| crystal | space group | case | functional | result |
|---|---|---|---|---|
| Sc2TcIn | P4/mmm | - | r²SCAN | ρ 6.42 g cm⁻³; decomposition energy (negative if stable) 7 meV atom⁻¹; cohesive energy E_c 4.63 eV per atom; density of states at the Fermi level 0.66 per eV per atom |
| tetragonal CaRb2Cl4 | I4/mmm, No. 139 | - | r²SCAN+rVV10 | ρ 2.57 g cm⁻³; decomposition energy (negative if stable) 25 meV atom⁻¹; cohesive energy E_c 3.82 eV per atom |
| tetragonal Mg6SbPN2 | P4/mmm, No. 123 | temperature: 300, carriers: holes, doping: 19 | r²SCAN | valence-band deformation potential 3.1 eV; high-frequency dielectric constant used as input to AMSET 9.0 |
| trigonal SnZnK7Rb | P3m1, No. 156 | - | r²SCAN | V/N 64 Å3/atom |
| ScPdCu4 | F-43m | - | PBEsol with the coupling to phonons | linear specific heat coefficient 15.55 mJ/(mol K²) |
| TlFeSe2 | I-4m2 | - | HSE | computed E_g (direct) 1.54 eV |
| TlPo | Fm-3m | - | GGA-PBEsol | ρ 10.29 g cm⁻³; density of states at the Fermi level 0.48 per eV per atom |
| LiSbTe2 | R-3m | - | r²SCAN | computed VBM–CBM gap 1.0 eV |
| β-GaO2H | Pmn2_1, No. 31 | - | r²SCAN | ε_elec from r2SCAN 3.64 |
| monoclinic Cd3AsBr3 | Pm, No. 6 | - | a fit to the RPA's screening (on r²SCAN's bands) | range-separation parameter of the model dielectric function 1.14 Å⁻¹ |
| triclinic VFeLi2O4 | P1, No. 1 | - | r²SCAN+U | ρ 4.33 g cm⁻³; decomposition energy (negative if stable) 29 meV atom⁻¹ |
| rhombohedral YNaS2 | R-3m, No. 166 | - | r²SCAN | DOS effective mass of electrons m_de 1.45 m_e; effective electron mass m_n* in the direction of lowest mass 0.52 m_e; maximum directional electron effective mass 0.74 m_e; interband spacing to the next-higher band at the electron band edge 3.05 eV; m*_DOS,h 2.26 m_e; effective hole mass m_h* along the direction of smallest mass 0.92 m_e |